Computed values

## SnWO4 [Pnna], (010) surface
r²SCAN results
E_vac − E_VBM: 5.27 eV

## CsOH [Cmc2_1], (010) face
r²SCAN results
E_vac − E_VBM: 3.89 eV

## Li6InSn8Br24 [C2], (100) face
r²SCAN results
E_vac − E_VBM: 5.87 eV

## Sc2O3 [C2/m], (001) face
r2SCAN+rVV10 results
E_vac − E_VBM: 6.44 eV

## Zn2GeTe4 [I-4], (100) surface
r2SCAN+rVV10 results
E_vac − E_VBM: 4.96 eV

## CdInO(OH)2F [Cm], (010) surface
r2SCAN+rVV10 results
E_vac − E_VBM: 6.13 eV

## Li3LaN2 [I-42d], (110) face
r²SCAN results
E_vac − E_VBM: 2.75 eV

## Ta2O5 [C2/c], (101) face
r²SCAN results
E_vac − E_VBM: 9.18 eV

## chalcopyrite MgSiN2, (110) face
r²SCAN results
E_vac − E_VBM: 5.48 eV

## CuBS2 [Pna21], (010) surface
r2SCAN+rVV10 results
E_vac − E_VBM: 5.56 eV

## NaRhS2 [R-3m], (10-14) face
r²SCAN results
E_vac − E_VBM: 4.67 eV

## Ta2WSiTe6 [Pnma], (010) face
r2SCAN+rVV10 results
E_vac − E_VBM: 4.66 eV

## α-HfNBr, (001) face
r²SCAN results
E_vac − E_VBM: 6.41 eV

## PbSeO3 [P2_1/m], (001) face
r2SCAN+rVV10 results
E_vac − E_VBM: 5.80 eV

## RuTeSe [Pmn2_1], (110) face
r²SCAN results
E_vac − E_VBM: 4.81 eV

## InO [I4/mmm], (101) surface
r²SCAN results
E_vac − E_VBM: 5.29 eV

## Gd3GaO6 [Cmc2_1], (110) face
r²SCAN results
E_vac − E_VBM: 5.36 eV

## CsMgBi [P4/nmm], (001) face
r2SCAN+rVV10 results
E_vac − E_VBM: 1.71 eV

## CsCuTe [R-3], (10-11) face
r²SCAN results
E_vac − E_VBM: 3.13 eV

## Mg2CdTe3 [Cc], (010) surface
r2SCAN+rVV10 results
E_vac − E_VBM: 6.00 eV

## LiGaO2 [P-3m1], (0001) surface
r2SCAN+rVV10 results
E_vac − E_VBM: 8.42 eV

## KGaTe2 [I4/mcm], (110) face
r2SCAN+rVV10 results
E_vac − E_VBM: 3.24 eV

## Mg3B2N4 [Ccce], (113) face
r²SCAN results
E_vac − E_VBM: 4.68 eV

## inverse spinel CuGa2O4 [Imma], (100) face
r2SCAN+U+rVV10 results
E_vac − E_VBM: 6.94 eV